First-principles data

| formula | space group | system | experiment | theory | remark | result |
|---|---|---|---|---|---|---|
| ordered Hf0.5Ti0.5N | #164 | - | - | LAK | doubtful | N(E) within ~0.2 eV of EF 0.329 states/eV per atom |
| BaFe2PbO6 | #123 | under biaxial strain of -1.6% in the (001) plane | - | GGA-PBEsol | - | N(E) within ~0.2 eV of EF 0.265 states/eV per atom; spin polarization ratio near the Fermi energy -7.18 %; largest atomic spin magnetic moment 2.793 μB; avg. in-plane stress (+ = tension) -4.405 GPa |
| HfTiN | #65 | uniaxial [010] strain of -3% | - | r²SCAN+SOC | - | N(E) within ~0.2 eV of EF 0.419 states/eV per atom |
| CsCuSnN2 | #115 | - | - | GGA-PBE | doubtful | N(E) within ~0.2 eV of EF 0.252 states/eV per atom |
| SnTi2N2O | #107 | - | - | LAK | - | N(E) within ~0.2 eV of EF 0.329 states/eV per atom |
| HfZr2Nb2N5 | R3m | +0.8% biaxial strain in the (0001) plane | - | optB86b-vdW | - | N(E) within ~0.2 eV of EF 0.360 states/eV per atom |
| SbNiS3 | #12 | at 3 gigapascals | - | r²SCAN+rVV10 | - | N(E) within ~0.2 eV of EF 0.401 states/eV per atom |
| WP | #187 | - | - | r2SCAN meta-GGA | - | N(E) within ~0.2 eV of EF 0.386 states/eV per atom; avg. Fermi velocity vF 6.683 10⁵ m/s |
| LaAgAl3 | I4mm | on the lattice of LaCuAl3 | - | rev-vdW-DF2 | - | N(E) within ~0.2 eV of EF 0.268 states/eV per atom |
| HfWTa2Si4 | #6 | - | - | GGA-PBEsol | - | N(E) within ~0.2 eV of EF 0.483 states/eV per atom |
| TiMoAl6 | #12 | - | - | WC | - | N(E) within ~0.2 eV of EF 0.256 states/eV per atom |
| InGa3N3Sb | #156 | +2% biaxial strain in (0001), no Poisson relaxation | - | DFT-LDA | - | N(E) within ~0.2 eV of EF 0.159 states/eV per atom |
| PtAgCu4 | #6 | - | - | GGA-PBEsol | - | N(E) within ~0.2 eV of EF 0.291 states/eV per atom |
| SrNiOTe | Cmcm | - | - | r²SCAN+SOC | doubtful: the average over energy may be far from the value at the Fermi level itself, and can even change the other way | N(E) within ~0.2 eV of EF 0.279 states/eV per atom |
| Sn3C2Ge | P3m1 | - | - | rSCAN | - | N(E) within ~0.2 eV of EF 0.144 states/eV per atom |
| ZrTaC2 | #166 | - | - | RPBE | - | N(E) within ~0.2 eV of EF 0.282 states/eV per atom; avg. Fermi velocity vF 7.324 10⁵ m/s |
| Mn3ZnN | #221 | -3% biaxial strain in (001), no Poisson relaxation | unstrained Mn3ZnN (cubic, Pm-3m): ordered moment 1 μB (for Mn, 4.2 K, Mn II site) | GGA-PBEsol | - | N(E) within ~0.2 eV of EF 0.787 states/eV per atom; spin polarization ratio near the Fermi energy -11.05 %; largest atomic spin magnetic moment 1.106 μB; strain-induced change in total energy 41.57 meV/atom; avg. in-plane stress (+ = tension) -22.19 GPa |
| SrZn2Sb2 | #164 | at 4 gigapascals | - | GGA-PBEsol | doubtful | N(E) within ~0.2 eV of EF 0.047 states/eV per atom |
| beta1-NiZn | - | - | - | GGA-PBEsol | - | N(E) within ~0.2 eV of EF 0.316 states/eV per atom |
| VIrSi | #189 | - | - | vdW-DF-C09 | - | N(E) within ~0.2 eV of EF 0.899 states/eV per atom; spin polarization ratio near the Fermi energy 31.61 %; largest atomic spin magnetic moment 1.154 μB |
| CaIn2SiGe | #107 | same cell size and shape as EuIn2SiGe | - | GGA-PBEsol | - | N(E) within ~0.2 eV of EF 0.416 states/eV per atom |
| Mn2AlSb | P21 | on the lattice of Mn2AlAs | - | LAK | - | N(E) within ~0.2 eV of EF 0.449 states/eV per atom; spin polarization ratio near the Fermi energy -16.65 %; largest atomic spin magnetic moment 2.690 μB |
| TaS2 | R-3m | -1.5% biaxial strain in the (0001) plane, other dimensions held | - | PBE+D3(BJ) | - | N(E) within ~0.2 eV of EF 0.444 states/eV per atom; strain-induced change in total energy 6.059 meV/atom; avg. in-plane stress (+ = tension) -3.401 GPa |
| Pt2CuAl | #123 | uniaxial [110] strain of +3% | - | GGA-PBE | - | N(E) within ~0.2 eV of EF 0.184 states/eV per atom; avg. Fermi velocity vF 5.941 10⁵ m/s; strain-induced change in total energy 7.307 meV/atom; uniaxial normal stress (compression negative) 5.640 GPa |